Relaxed structures from a DFT study of these cases:
- isopropoxodimethylaluminium adsorbed on a full inhibitor layer of aniline (bound by aniline → C6H6N* + ½ H2; 2.7 per nm²) on bare W(110)
- the reaction AlMe2(OiPr) → AlC4H10O* + CH3* (AlMe2(OiPr) = isopropoxodimethylaluminium) at a full inhibitor layer of aniline (bound by aniline → C6H6N* + ½ H2; 2.7 per nm²) on bare W(110)
- the reaction AlMe2(OiPr) → AlMe(OiPr)* + Me* (AlMe2(OiPr) = isopropoxodimethylaluminium) at a full inhibitor layer of aniline (bound by aniline → C6H6N* + ½ H2; 2.7 per nm²) on bare W(110)
- the reaction [C6H5N]H* + AlMe2(OiPr) → [C6H5N]AlMe(OiPr)* + CH4 (AlMe2(OiPr) = isopropoxodimethylaluminium) at a full inhibitor layer of aniline (bound by aniline → C6H6N* + ½ H2; 2.7 per nm²) on bare W(110)
- isopropoxodimethylaluminium adsorbed on a full inhibitor layer of aniline (bound by aniline → C6H6N* + ½ H2; 2.7 per nm²), less one molecule per cell, on bare W(110)
- the reaction AlMe2(OiPr) → AlC4H10O* + CH3* (AlMe2(OiPr) = isopropoxodimethylaluminium) at a full inhibitor layer of aniline (bound by aniline → C6H6N* + ½ H2; 2.7 per nm²), less one molecule per cell, on bare W(110)

They can include metastable forms and reference structures, such as a clean host or a free molecule. Learned potentials proposed many of the starting structures, and made any amorphous part.

A slab (AlC29H37N4OW84), relaxed in r2SCAN+rVV10 with the first 42 atoms held:
156
Lattice="12.9382 0 0 -5.9863 11.47 0 0 0 27.5" pbc="T T F"
W 3.862 0.273 6
W 11.586 0.819 6
W 6.373 1.365 6
W 1.159 1.912 6
W 8.883 2.458 6
W 3.669 3.004 6
W -1.545 3.55 6
W 6.179 4.096 6
W 0.965 4.643 6
W 8.69 5.189 6
W 3.476 5.735 6
W -1.738 6.281 6
W 5.986 6.827 6
W 0.772 7.374 6
W 8.497 7.92 6
W 3.283 8.466 6
W -1.931 9.012 6
W 5.793 9.558 6
W 0.579 10.104 6
W -4.635 10.651 6
W 3.09 11.197 6
W 0 0 8.235
W 7.724 0.546 8.235
W 2.51 1.092 8.235
W 10.235 1.639 8.235
W 5.021 2.185 8.235
W -0.193 2.731 8.235
W 7.531 3.277 8.235
W 2.317 3.823 8.235
W 10.042 4.37 8.235
W 4.828 4.916 8.235
W -0.386 5.462 8.235
W 7.338 6.008 8.235
W 2.124 6.554 8.235
W -3.09 7.101 8.235
W 4.635 7.647 8.235
W -0.579 8.193 8.235
W 7.145 8.739 8.235
W 1.931 9.285 8.235
W -3.283 9.832 8.235
W 4.441 10.378 8.235
W -0.772 10.924 8.235
W 3.875 0.272 10.445
W -1.54 3.568 10.444
W 3.284 8.454 10.43
W 3.113 11.17 10.414
W 11.596 0.841 10.455
W 6.366 1.375 10.48
W 1.161 1.919 10.522
W 8.887 2.47 10.49
W 3.653 3.011 10.481
W 6.203 4.078 10.466
W 0.969 4.633 10.486
W 8.685 5.171 10.488
W 3.464 5.735 10.471
W -1.745 6.287 10.461
W 5.996 6.816 10.467
W 0.744 7.393 10.455
W 8.482 7.924 10.469
W -1.928 9.034 10.488
W 5.806 9.553 10.508
W 0.577 10.091 10.452
W -4.627 10.657 10.501
W 7.861 0.529 12.598
W 10.291 1.673 12.552
W 4.85 4.858 12.636
W -0.473 5.492 12.594
W 2.111 6.559 12.584
W -3.145 7.126 12.638
W -3.256 9.809 12.642
W 4.396 10.411 12.581
W 2.627 1.069 12.695
W 5.049 2.157 12.66
W -0.16 2.782 12.692
W 10.021 4.387 12.703
W 7.288 6.046 12.695
W 4.596 7.643 12.695
W 7.082 8.742 12.696
W 1.916 9.235 12.656
W -0.681 10.913 12.715
W 12.792 0.008 12.807
W 7.58 3.255 12.838
W -0.609 8.173 12.791
W 2.276 3.905 12.86
N 6.241 2.146 14.404
N 2.562 5.563 14.389
N 1.02 3.121 14.47
N 8.991 3.921 14.519
C -3.781 11.046 14.545
C 6.594 0.751 14.57
H -0.208 5.627 14.6
C 3.918 5.998 14.574
C -0.304 6.76 14.628
C -5.137 10.387 14.604
C 2.454 10.542 14.624
C 8.015 0.471 14.736
C 1.014 1.716 14.667
C 0.084 9.818 14.75
C 2.28 1.024 14.808
C 4.856 4.926 14.808
H 8.737 4.885 14.75
C 6.259 5.294 14.809
C 1.51 9.462 14.823
C 6.68 6.671 14.879
C 4.265 7.371 14.881
C 5.656 7.717 14.868
C -0.385 11.193 14.851
C -0.239 1.08 14.97
H 7.829 9.358 14.978
H 3.483 10.366 14.973
C 6.647 11.145 15.046
H 0.637 7.091 15.075
H -3.006 10.472 15.065
H 1.996 5.586 15.237
Al -3.008 7.556 15.25
H -0.602 9.128 15.231
H 8.632 1.156 15.295
H 11.858 1.68 15.285
H 5.929 2.608 15.259
H 0.661 3.659 15.255
H 6.919 4.577 15.277
H 3.532 8.033 15.319
H -1.474 3.986 15.361
H 4.503 4.07 15.379
H -1.039 6.828 15.446
H 5.908 8.648 15.36
H -1.268 11.425 15.436
H 2.986 1.415 15.537
H 7.534 6.861 15.511
H 1.779 8.662 15.507
H 5.793 10.659 15.498
C 9.472 3.384 15.759
C 10.812 3.548 16.109
O -2.422 8.938 16.161
H 7.549 2.773 16.496
C 8.601 2.875 16.728
H 8.751 5.521 16.65
C 9.311 6.44 16.796
C -1.66 3.19 17.368
H -2.752 6.18 17.404
H 8.684 7.087 17.422
H -2.326 11.345 17.403
C -2.302 9.185 17.55
H -0.247 9.868 17.486
H -3.931 10.611 17.539
H -0.613 3.333 17.616
H -0.426 8.12 17.708
C -2.896 10.546 17.884
C 9.065 2.507 17.984
C -0.842 9.094 17.977
H -2.863 8.428 18.111
C 10.408 2.658 18.311
H 8.369 2.109 18.713
H -2.878 10.718 18.963
H -0.749 9.219 19.058
H 10.768 2.377 19.293

A slab (AlC29H37N4OW84), relaxed in r2SCAN+rVV10 with the first 42 atoms held:
156
Lattice="12.9382 0 0 -5.9863 11.47 0 0 0 27.5" pbc="T T F"
W 3.862 0.273 6
W 11.586 0.819 6
W 6.373 1.365 6
W 1.159 1.912 6
W 8.883 2.458 6
W 3.669 3.004 6
W -1.545 3.55 6
W 6.179 4.096 6
W 0.965 4.643 6
W 8.69 5.189 6
W 3.476 5.735 6
W -1.738 6.281 6
W 5.986 6.827 6
W 0.772 7.374 6
W 8.497 7.92 6
W 3.283 8.466 6
W -1.931 9.012 6
W 5.793 9.558 6
W 0.579 10.104 6
W -4.635 10.651 6
W 3.09 11.197 6
W 0 0 8.235
W 7.724 0.546 8.235
W 2.51 1.092 8.235
W 10.235 1.639 8.235
W 5.021 2.185 8.235
W -0.193 2.731 8.235
W 7.531 3.277 8.235
W 2.317 3.823 8.235
W 10.042 4.37 8.235
W 4.828 4.916 8.235
W -0.386 5.462 8.235
W 7.338 6.008 8.235
W 2.124 6.554 8.235
W -3.09 7.101 8.235
W 4.635 7.647 8.235
W -0.579 8.193 8.235
W 7.145 8.739 8.235
W 1.931 9.285 8.235
W -3.283 9.832 8.235
W 4.441 10.378 8.235
W -0.772 10.924 8.235
W 3.873 0.276 10.447
W 0.757 7.404 10.434
W 3.285 8.45 10.445
W 0.589 10.108 10.429
W 3.112 11.173 10.422
W 11.591 0.84 10.46
W 6.35 1.365 10.468
W 1.155 1.914 10.527
W 8.89 2.467 10.482
W 3.641 3.011 10.487
W -1.551 3.551 10.451
W 6.197 4.073 10.461
W 0.965 4.646 10.496
W 8.697 5.184 10.472
W 3.46 5.743 10.486
W -1.753 6.288 10.477
W 5.992 6.821 10.458
W 8.493 7.923 10.488
W -1.933 9.023 10.483
W 5.807 9.554 10.518
W -4.632 10.651 10.507
W 7.852 0.538 12.595
W 10.266 1.716 12.603
W 4.847 4.865 12.641
W -0.391 5.516 12.552
W 7.294 6.001 12.627
W -0.607 8.224 12.641
W -3.285 9.794 12.638
W 4.405 10.422 12.58
W 2.63 1.057 12.695
W 5.041 2.164 12.689
W -0.172 2.772 12.687
W 7.518 3.281 12.706
W 9.992 4.371 12.689
W 2.055 6.562 12.672
W -3.046 7.117 12.701
W 4.604 7.643 12.703
W 7.095 8.714 12.731
W 1.924 9.244 12.665
W -0.689 10.926 12.692
W 12.786 0.001 12.828
W 2.288 3.905 12.855
N 6.238 2.116 14.417
N 2.686 5.577 14.426
N 9.929 5.724 14.432
C 6.594 0.696 14.534
N 1.031 3.118 14.458
C 4.055 6.029 14.572
C -5.104 10.377 14.618
C -3.749 11.038 14.58
C 1.033 1.72 14.699
C 0.106 9.75 14.682
C 2.468 10.511 14.683
C 8.019 0.441 14.751
C 2.299 1.024 14.816
C 5.042 4.979 14.797
C 6.456 5.39 14.765
C 6.833 6.791 14.826
C 5.762 7.797 14.829
C 1.533 9.422 14.834
C -0.392 11.125 14.824
H 9.021 5.562 14.86
C 4.37 7.41 14.877
C -0.21 1.076 15.009
H 7.873 9.351 14.992
H 3.492 10.336 15.036
H -0.56 8.977 15.073
H -2.964 10.483 15.106
C 6.676 11.137 15.069
H 0.63 3.685 15.202
H 7.166 4.72 15.245
H 8.607 1.164 15.31
H 11.877 1.674 15.312
H 2.155 5.546 15.296
H 5.977 8.727 15.338
H 4.668 4.167 15.433
H 7.724 7.032 15.4
H 3.647 8.038 15.381
H 3.049 1.444 15.48
C -2.055 5.795 15.497
H 1.779 8.573 15.462
H 5.834 10.65 15.541
H -1.233 11.359 15.47
H -1.781 3.687 15.568
H -2.211 7.911 15.698
C -1.483 4.631 16.012
Al 6.026 2.72 16.13
C -1.723 7.019 16.08
H 8.424 3.454 16.713
O 4.56 2.232 16.85
H 2.368 3.633 17.119
C -0.563 4.694 17.056
C -0.792 7.086 17.109
C 7.499 3.284 17.272
H -4.314 10.023 17.36
H -0.142 3.778 17.459
H -0.531 8.049 17.535
C -0.197 5.925 17.593
H -3.961 8.289 17.566
H 7.294 8.864 17.577
H 3.706 4.644 17.691
H 2.298 1.156 17.753
H 7.271 4.205 17.817
C 3.084 3.778 17.934
C -4.62 9.105 17.859
H 7.708 2.515 18.022
C 3.93 2.521 18.084
H 0.53 5.976 18.395
H 3.702 0.425 18.543
C 3.087 1.324 18.491
H 4.695 2.696 18.857
H 2.533 3.996 18.851
H -4.565 9.243 18.937
H 2.623 1.487 19.466

A slab (AlC28H33N4OW84), relaxed in r2SCAN+rVV10 with the first 42 atoms held:
151
Lattice="12.9382 0 0 -5.9863 11.47 0 0 0 27.5" pbc="T T F"
W 3.862 0.273 6
W 11.586 0.819 6
W 6.373 1.365 6
W 1.159 1.912 6
W 8.883 2.458 6
W 3.669 3.004 6
W -1.545 3.55 6
W 6.179 4.096 6
W 0.965 4.643 6
W 8.69 5.189 6
W 3.476 5.735 6
W -1.738 6.281 6
W 5.986 6.827 6
W 0.772 7.374 6
W 8.497 7.92 6
W 3.283 8.466 6
W -1.931 9.012 6
W 5.793 9.558 6
W 0.579 10.104 6
W -4.635 10.651 6
W 3.09 11.197 6
W 0 0 8.235
W 7.724 0.546 8.235
W 2.51 1.092 8.235
W 10.235 1.639 8.235
W 5.021 2.185 8.235
W -0.193 2.731 8.235
W 7.531 3.277 8.235
W 2.317 3.823 8.235
W 10.042 4.37 8.235
W 4.828 4.916 8.235
W -0.386 5.462 8.235
W 7.338 6.008 8.235
W 2.124 6.554 8.235
W -3.09 7.101 8.235
W 4.635 7.647 8.235
W -0.579 8.193 8.235
W 7.145 8.739 8.235
W 1.931 9.285 8.235
W -3.283 9.832 8.235
W 4.441 10.378 8.235
W -0.772 10.924 8.235
W 3.873 0.276 10.448
W 0.756 7.403 10.432
W 3.285 8.451 10.445
W 0.589 10.108 10.43
W 3.112 11.174 10.422
W 11.592 0.839 10.46
W 6.35 1.364 10.468
W 1.155 1.914 10.526
W 8.89 2.466 10.483
W 3.642 3.011 10.486
W -1.551 3.551 10.452
W 6.197 4.073 10.46
W 0.965 4.646 10.495
W 8.698 5.183 10.471
W 3.46 5.744 10.485
W -1.753 6.288 10.477
W 5.992 6.821 10.459
W 8.493 7.924 10.489
W -1.933 9.023 10.482
W 5.807 9.554 10.517
W -4.633 10.65 10.509
W 7.853 0.536 12.598
W 10.267 1.716 12.603
W 4.849 4.865 12.642
W -0.39 5.517 12.553
W 7.295 6 12.624
W -0.607 8.225 12.642
W -3.285 9.793 12.638
W 4.406 10.424 12.581
W 2.63 1.057 12.692
W 5.041 2.164 12.688
W -0.169 2.771 12.686
W 7.52 3.279 12.705
W 9.991 4.372 12.69
W 2.054 6.562 12.671
W -3.045 7.118 12.701
W 4.601 7.645 12.7
W 7.094 8.707 12.739
W 1.924 9.244 12.662
W -0.689 10.927 12.693
W 6.8 11.466 12.829
W 2.292 3.906 12.852
N 6.234 2.117 14.417
N 2.693 5.581 14.423
N 9.927 5.726 14.433
C 6.589 0.697 14.535
N 1.036 3.125 14.456
C 4.06 6.04 14.565
C -5.105 10.383 14.633
C -3.751 11.043 14.581
C 1.036 1.728 14.7
C 0.099 9.751 14.684
C 2.462 10.512 14.675
C 8.014 0.442 14.752
C 2.299 1.03 14.814
C 5.054 4.995 14.793
C 6.467 5.418 14.757
C 6.832 6.825 14.816
C 5.753 7.821 14.827
C 1.527 9.422 14.829
C -0.397 11.127 14.825
H 9.018 5.575 14.862
C 4.365 7.422 14.874
C -0.21 1.087 15.006
H 7.871 9.359 15.011
H 3.487 10.337 15.028
H -0.567 8.978 15.076
H -2.964 10.488 15.102
C 6.675 11.149 15.073
H 0.635 3.695 15.197
H 8.601 1.162 15.316
H 11.877 1.687 15.305
H 7.177 4.76 15.253
H 2.166 5.546 15.295
H 5.959 8.751 15.34
H 7.723 7.068 15.391
H 3.637 8.044 15.377
H 3.051 1.449 15.477
H -1.743 3.7 15.545
H 4.683 4.198 15.452
C -2.057 5.804 15.499
H 1.774 8.576 15.462
H 5.828 10.668 15.542
H -1.24 11.363 15.468
H -2.253 7.914 15.728
C -1.462 4.644 15.999
Al 6.015 2.737 16.123
C -1.749 7.026 16.098
H 8.417 3.46 16.708
O 4.549 2.255 16.848
C -0.541 4.712 17.041
C -0.815 7.098 17.125
H 2.413 3.736 17.162
C 7.487 3.306 17.263
H -0.102 3.8 17.434
C -0.196 5.943 17.592
H -0.571 8.061 17.561
H 3.793 4.685 17.741
H 2.255 1.248 17.759
H 7.264 4.237 17.793
H 7.686 2.548 18.028
C 3.141 3.838 17.973
C 3.94 2.548 18.092
H 0.533 5.998 18.392
H 3.642 0.455 18.519
C 3.058 1.376 18.489
H 4.718 2.682 18.861
H 2.607 4.06 18.899
H 2.613 1.538 19.473

A slab (AlC23H31N3OW84), relaxed in r2SCAN+rVV10 with the first 42 atoms held:
143
Lattice="12.9382 0 0 -5.9863 11.47 0 0 0 25" pbc="T T F"
W 3.862 0.273 6
W 11.586 0.819 6
W 6.373 1.365 6
W 1.159 1.912 6
W 8.883 2.458 6
W 3.669 3.004 6
W -1.545 3.55 6
W 6.179 4.096 6
W 0.965 4.643 6
W 8.69 5.189 6
W 3.476 5.735 6
W -1.738 6.281 6
W 5.986 6.827 6
W 0.772 7.374 6
W 8.497 7.92 6
W 3.283 8.466 6
W -1.931 9.012 6
W 5.793 9.558 6
W 0.579 10.104 6
W -4.635 10.651 6
W 3.09 11.197 6
W 0 0 8.235
W 7.724 0.546 8.235
W 2.51 1.092 8.235
W 10.235 1.639 8.235
W 5.021 2.185 8.235
W -0.193 2.731 8.235
W 7.531 3.277 8.235
W 2.317 3.823 8.235
W 10.042 4.37 8.235
W 4.828 4.916 8.235
W -0.386 5.462 8.235
W 7.338 6.008 8.235
W 2.124 6.554 8.235
W -3.09 7.101 8.235
W 4.635 7.647 8.235
W -0.579 8.193 8.235
W 7.145 8.739 8.235
W 1.931 9.285 8.235
W -3.283 9.832 8.235
W 4.441 10.378 8.235
W -0.772 10.924 8.235
W 3.873 0.276 10.437
W 0.757 7.4 10.434
W 3.286 8.448 10.444
W 0.589 10.107 10.429
W 3.112 11.167 10.421
W 11.592 0.841 10.46
W 6.359 1.363 10.464
W 1.151 1.921 10.524
W 8.888 2.469 10.493
W 3.641 3.011 10.479
W -1.552 3.558 10.462
W 6.209 4.082 10.467
W 0.97 4.643 10.479
W 8.701 5.184 10.497
W 3.464 5.744 10.478
W -1.759 6.279 10.485
W 5.998 6.815 10.466
W 8.49 7.912 10.49
W -1.928 9.022 10.479
W 5.806 9.55 10.511
W -4.63 10.66 10.494
W 7.847 0.519 12.603
W 10.267 1.673 12.59
W 5.023 2.151 12.649
W 4.846 4.857 12.632
W -0.411 5.514 12.566
W 2.059 6.563 12.646
W -0.596 8.241 12.624
W -3.283 9.85 12.609
W 4.407 10.403 12.584
W 2.626 1.075 12.705
W -0.183 2.773 12.696
W 7.502 3.263 12.713
W 7.324 5.996 12.706
W -3.103 7.152 12.73
W 4.627 7.623 12.714
W 7.094 8.739 12.68
W 1.933 9.243 12.664
W -0.693 10.927 12.7
W 12.795 0.017 12.818
W 2.263 3.91 12.844
W 10.015 4.325 12.784
N 6.225 2.102 14.38
N 2.606 5.584 14.412
C 6.57 0.7 14.548
N 1.026 3.096 14.456
C 3.984 5.978 14.579
C -5.096 10.359 14.608
C -3.742 11.018 14.576
C 1.038 1.692 14.683
C 0.076 9.752 14.711
C 2.439 10.514 14.695
C 7.99 0.441 14.761
C 2.309 1.006 14.826
C 4.896 4.872 14.801
C 6.316 5.191 14.798
H -3.769 7.993 14.796
C 1.506 9.426 14.839
C -0.415 11.132 14.837
Al -1.842 5.898 14.894
C 6.787 6.542 14.885
C 4.38 7.341 14.891
C 5.794 7.626 14.851
C -0.207 1.046 14.993
H 7.861 9.333 14.982
O 10.046 4.427 15.081
H -0.591 8.988 15.118
H 3.461 10.339 15.051
H -2.96 10.457 15.097
C 6.681 11.11 15.055
H 5.946 2.574 15.241
H 0.655 3.659 15.215
H 6.986 4.447 15.202
H 8.577 1.149 15.328
H 11.889 1.645 15.3
H 2.049 5.606 15.264
H 6.078 8.547 15.346
H 10.109 2.422 15.407
H 4.519 4.022 15.365
C -2.998 7.474 15.382
H 3.691 8.013 15.386
H 3.023 1.407 15.54
H 7.673 6.702 15.481
H 1.773 8.577 15.46
H 5.836 10.611 15.51
H -1.267 11.363 15.469
H -2.354 8.243 15.811
H 0.27 6.959 15.897
H 7.87 3.078 16.037
C 10.01 3.343 16.006
C -0.329 6.092 16.189
H -3.539 6.981 16.202
H 0.357 5.258 16.35
H -0.823 3.426 16.562
C 8.675 3.314 16.728
C 11.133 3.391 17.028
H 8.478 4.285 17.19
H -0.764 6.316 17.171
H 8.677 2.55 17.51
H 11.09 2.499 17.657
H -1.905 4.267 17.673

A slab (AlC23H31N3OW84), relaxed in r2SCAN+rVV10 with the first 42 atoms held:
143
Lattice="12.9382 0 0 -5.9863 11.47 0 0 0 25" pbc="T T F"
W 3.862 0.273 6
W 11.586 0.819 6
W 6.373 1.365 6
W 1.159 1.912 6
W 8.883 2.458 6
W 3.669 3.004 6
W -1.545 3.55 6
W 6.179 4.096 6
W 0.965 4.643 6
W 8.69 5.189 6
W 3.476 5.735 6
W -1.738 6.281 6
W 5.986 6.827 6
W 0.772 7.374 6
W 8.497 7.92 6
W 3.283 8.466 6
W -1.931 9.012 6
W 5.793 9.558 6
W 0.579 10.104 6
W -4.635 10.651 6
W 3.09 11.197 6
W 0 0 8.235
W 7.724 0.546 8.235
W 2.51 1.092 8.235
W 10.235 1.639 8.235
W 5.021 2.185 8.235
W -0.193 2.731 8.235
W 7.531 3.277 8.235
W 2.317 3.823 8.235
W 10.042 4.37 8.235
W 4.828 4.916 8.235
W -0.386 5.462 8.235
W 7.338 6.008 8.235
W 2.124 6.554 8.235
W -3.09 7.101 8.235
W 4.635 7.647 8.235
W -0.579 8.193 8.235
W 7.145 8.739 8.235
W 1.931 9.285 8.235
W -3.283 9.832 8.235
W 4.441 10.378 8.235
W -0.772 10.924 8.235
W 3.874 0.276 10.435
W 0.755 7.4 10.436
W 3.285 8.449 10.443
W 0.588 10.107 10.429
W 3.112 11.169 10.421
W 11.592 0.841 10.458
W 6.359 1.363 10.465
W 1.15 1.921 10.522
W 8.889 2.471 10.492
W 3.643 3.012 10.476
W -1.549 3.559 10.462
W 6.207 4.082 10.467
W 0.972 4.644 10.481
W 8.701 5.182 10.495
W 3.463 5.745 10.477
W -1.76 6.277 10.487
W 5.998 6.816 10.466
W 8.489 7.91 10.49
W -1.928 9.022 10.478
W 5.806 9.549 10.51
W -4.63 10.658 10.494
W 7.849 0.521 12.61
W 10.273 1.673 12.584
W 4.842 4.864 12.634
W -0.425 5.514 12.576
W -0.596 8.239 12.629
W -3.284 9.848 12.608
W 4.409 10.408 12.584
W 2.629 1.074 12.696
W 5.024 2.158 12.652
W -0.173 2.767 12.698
W 7.502 3.263 12.707
W 7.321 5.994 12.706
W 2.049 6.565 12.651
W -3.105 7.155 12.719
W 4.62 7.628 12.708
W 7.091 8.736 12.682
W 1.931 9.246 12.664
W -0.694 10.93 12.697
W 12.798 0.006 12.815
W 2.274 3.915 12.834
W 10.007 4.321 12.796
N 6.213 2.102 14.387
N 2.612 5.586 14.412
C 6.554 0.697 14.547
N 1.062 3.111 14.451
C 3.986 5.995 14.581
C -5.085 10.372 14.627
C -3.729 11.025 14.574
C 1.089 1.712 14.68
H -3.622 8.06 14.715
C 0.076 9.746 14.696
C 2.433 10.522 14.695
C 7.971 0.444 14.766
C 2.346 1.013 14.822
C 4.914 4.904 14.81
C 6.328 5.243 14.845
C 5.774 7.672 14.838
C 1.508 9.424 14.832
C -0.426 11.123 14.831
Al -1.834 5.858 14.935
C 6.776 6.599 14.891
C 4.364 7.365 14.883
C -0.164 1.08 14.964
O 10.015 4.41 15.031
H 7.871 9.353 15.016
H -0.583 8.974 15.103
H 3.457 10.355 15.05
H -2.945 10.456 15.082
C 6.699 11.145 15.053
H 0.662 3.666 15.202
H 8.539 1.159 15.341
H 11.958 1.711 15.268
H 5.979 2.582 15.257
H 6.992 4.502 15.267
H 2.061 5.566 15.267
H 6.044 8.601 15.324
H 4.542 4.045 15.361
H 7.683 6.806 15.438
C -2.933 7.493 15.371
H 3.666 8.031 15.372
H 3.082 1.41 15.515
H 1.769 8.579 15.46
H 5.848 10.667 15.52
H -1.27 11.345 15.476
H 8.416 3.291 15.602
H 10.315 1.832 15.827
H -2.249 8.236 15.787
C 9.316 3.721 16.064
H 0.332 6.598 16.162
H -3.56 7.126 16.19
C -0.43 5.835 16.356
C 10.152 2.578 16.605
H 0.088 4.89 16.552
H 8.258 5.451 16.856
H 11.118 2.945 16.96
C 8.914 4.653 17.196
H -0.912 6.113 17.302
H 9.64 2.084 17.434
H 9.8 5.095 17.659
H 8.381 4.087 17.963

A slab (AlC23H31N3OW84), relaxed in r2SCAN+rVV10 with the first 42 atoms held:
143
Lattice="12.9382 0 0 -5.9863 11.47 0 0 0 25" pbc="T T F"
W 3.862 0.273 6
W 11.586 0.819 6
W 6.373 1.365 6
W 1.159 1.912 6
W 8.883 2.458 6
W 3.669 3.004 6
W -1.545 3.55 6
W 6.179 4.096 6
W 0.965 4.643 6
W 8.69 5.189 6
W 3.476 5.735 6
W -1.738 6.281 6
W 5.986 6.827 6
W 0.772 7.374 6
W 8.497 7.92 6
W 3.283 8.466 6
W -1.931 9.012 6
W 5.793 9.558 6
W 0.579 10.104 6
W -4.635 10.651 6
W 3.09 11.197 6
W 0 0 8.235
W 7.724 0.546 8.235
W 2.51 1.092 8.235
W 10.235 1.639 8.235
W 5.021 2.185 8.235
W -0.193 2.731 8.235
W 7.531 3.277 8.235
W 2.317 3.823 8.235
W 10.042 4.37 8.235
W 4.828 4.916 8.235
W -0.386 5.462 8.235
W 7.338 6.008 8.235
W 2.124 6.554 8.235
W -3.09 7.101 8.235
W 4.635 7.647 8.235
W -0.579 8.193 8.235
W 7.145 8.739 8.235
W 1.931 9.285 8.235
W -3.283 9.832 8.235
W 4.441 10.378 8.235
W -0.772 10.924 8.235
W 3.874 0.275 10.438
W 11.593 0.834 10.448
W 0.753 7.396 10.436
W 3.286 8.446 10.445
W 0.589 10.1 10.433
W 3.117 11.177 10.433
W 6.364 1.363 10.479
W 1.15 1.919 10.524
W 8.88 2.455 10.494
W 3.651 3.009 10.477
W -1.558 3.557 10.458
W 6.2 4.081 10.461
W 0.981 4.635 10.466
W 8.691 5.176 10.489
W 3.463 5.743 10.486
W -1.761 6.299 10.459
W 5.998 6.816 10.471
W 8.488 7.913 10.492
W -1.931 9.024 10.479
W 5.806 9.553 10.515
W -4.632 10.655 10.498
W 10.24 1.682 12.619
W 4.865 4.847 12.632
W -0.448 5.526 12.574
W -0.605 8.219 12.645
W 1.936 9.237 12.648
W -3.291 9.827 12.603
W 4.4 10.42 12.594
W 7.828 0.479 12.651
W 2.626 1.067 12.692
W 5.037 2.151 12.663
W -0.164 2.782 12.681
W 7.546 3.231 12.749
W 10.057 4.398 12.664
W 7.341 6.012 12.708
W 2.056 6.551 12.657
W -3.126 7.13 12.714
W 4.624 7.624 12.715
W 7.077 8.748 12.705
W -0.702 10.913 12.7
W 12.779 0.025 12.819
W 2.29 3.898 12.834
N 6.159 2.052 14.424
N 1.039 3.103 14.442
C 9.411 3.114 14.401
N 2.658 5.548 14.4
C -3.781 11.016 14.546
C 6.483 0.642 14.568
C 4.027 5.97 14.579
C -5.148 10.383 14.575
C 1.035 1.702 14.67
H 9.934 2.151 14.674
C -0.042 9.703 14.692
C 2.328 10.433 14.74
C 7.893 0.363 14.802
C 2.298 0.998 14.811
C 4.966 4.889 14.816
C 1.386 9.349 14.828
C -0.512 11.087 14.84
H 8.42 3.007 14.878
C 6.375 5.245 14.874
Al -1.294 6.131 14.904
C 6.794 6.608 14.899
C 4.375 7.344 14.887
C 5.783 7.672 14.85
H 7.812 9.335 14.895
C -0.216 1.078 15.003
H 9.936 3.904 14.977
H -3.009 10.424 15.049
H -0.733 8.956 15.093
H 3.339 10.247 15.113
C 6.647 11.143 15.06
H 0.636 3.665 15.187
O -2.649 7.235 15.223
H 11.901 1.7 15.336
H 5.946 2.534 15.297
H 7.047 4.525 15.326
H 2.103 5.528 15.253
H 8.451 1.04 15.438
H 4.593 4.029 15.364
H 7.719 6.828 15.4
H 3.664 7.991 15.384
H 1.627 8.482 15.437
H 6.038 8.594 15.36
H -1.374 11.332 15.45
H 3.016 1.384 15.53
H 5.795 10.655 15.513
H -4.171 8.192 16.177
C -3.267 7.632 16.447
H 0.548 5.2 16.528
C -0.525 5.41 16.605
H 8.775 5.666 16.673
H -2.16 9.488 16.694
H -1.003 4.46 16.878
C -2.378 8.574 17.247
C 9.262 6.425 17.288
H -0.635 6.071 17.469
H -1.43 8.096 17.501
H -2.809 5.972 17.766
H 8.561 6.729 18.069
H -2.878 8.856 18.177
